Ti2TaSn (space group Fm-3m, cubic), (1 1 0) facet
functional: r2SCAN
work function φ: 4.2 eV